Task: estimate the DFT-PBEsol result for the MgB2C2 (001) surface (Pnnm) (9.7 Å thick).
Answer: specific surface energy 2.71 J m⁻²

Q: What does DFT-r2SCAN give for the Sc4CN (010) surface (C2/m) (4.9 Å thick)?
A: The specific surface energy is 2.02 J m⁻².

Task: estimate the HISS result for the (11-20) face of calcium tin telluride (CaSn2Te3) (P-3m1) (8.9 Å thick) (remark: doubtful: it includes the strain energy of another functional's geometry).
Answer: specific surface energy 0.30 J m⁻²

Task: estimate the DFT-HSE06 result for the (100) face of zirconium vanadium boride (ZrV2B2) (I4/mmm) (10.2 Å thick) (remark: doubtful: it includes the strain energy of another functional's geometry).
Answer: specific surface energy 3.33 J m⁻²

Task: estimate the DFT-r2SCAN result for the La3NTeSe (110) surface (P21/m) (7.6 Å thick).
Answer: specific surface energy 0.68 J m⁻²

Q: What does DFT (LDA) give for the GaAl3BAs5 (11-20) surface (R3m) (7.8 Å thick) (remark: doubtful: it includes the strain energy of another functional's geometry)?
A: The specific surface energy is 0.75 J m⁻².

Q: What does DFT-PBEsol give for the (10-10) surface of Ca3Bi2Sb (P63/mcm) (21.5 Å film) (remark: doubtful)?
A: The specific surface energy is 0.58 J m⁻².

Task: estimate the BEEF-vdW result for the (010) surface of CuInGa3 (P21/m) (7.8 Å film) (remark: doubtful: it includes the strain energy of another functional's geometry).
Answer: specific surface energy 0.55 J m⁻²

Task: estimate the r2SCAN+D3(BJ)-ATM+SOC result for the Cd3Se2Te (010) surface (Fdd2) (6.6 Å thick) (remark: doubtful: it includes the strain energy of another functional's geometry).
Answer: specific surface energy 0.42 J m⁻²

Q: What does PET-MAD-S 1.6 (machine-learned potential) give for the (110) face of Ti-Ta-Ru-Al compound TiTa2Ru4Al (P4/mmm) (10.9 Å thick)?
A: The specific surface energy is 2.54 J m⁻².

Task: estimate the DFT-PBEsol result for the (10-10) surface of HfTiSi (P-62m) (6.0 Å film).
Answer: specific surface energy 2.66 J m⁻²

Q: What does DFT-r2SCAN give for the (100) face of trititanium aluminide (Ti3Al) (I4/mmm) (7.9 Å thick)?
A: The specific surface energy is 1.97 J m⁻².

Task: estimate the optB88-vdW result for the ordered Na0.8Li0.2I (100) surface (Immm) (4.4 Å thick) (remark: doubtful: it includes the strain energy of another functional's geometry).
Answer: specific surface energy 0.31 J m⁻²

Q: What does DFT-PBEsol give for the CuSbSe (100) surface (Pmn21) (9.6 Å thick)?
A: The specific surface energy is 0.55 J m⁻².

Task: estimate the r2SCAN+SOC result for the Sc5SbSe4 (100) surface (Immm) (11.0 Å thick) (remark: doubtful: it includes the strain energy of another functional's geometry).
Answer: specific surface energy 0.45 J m⁻²

Q: What does DFT-r2SCAN give for the (100) face of Ti-Pt-Ni compound Ti2PtNi2 (P4/mbm) (6.7 Å thick)?
A: The specific surface energy is 2.44 J m⁻².